Compound, Method, Result
elementary step RuCl(CO)2* + * → Ru(CO)2* + Cl* on RuAl(100) with Al termination, rev-vdW-DF2, Ru-Cl distance in the transition state (breaking bond) 3.25 Å; magnitude of the transition state's imaginary frequency (rigid slab) 74 cm-1; net Bader charge on the adsorbate in the transition state -2.53 e; zero-point correction to the forward barrier -0.01 eV
reaction RuCl2* + H* → RuCl* + HCl* on Ru/Si-terminated CsCl-type RuSi(110), rev-vdW-DF2, Ru-Cl distance in the transition state (breaking bond) 4.47 Å; Cl-H distance in the transition state (forming bond) 1.50 Å; magnitude of the transition state's imaginary frequency (rigid slab) 446 cm-1; net Bader charge on the adsorbate in the transition state -1.09 e; zero-point correction to the forward barrier -0.09 eV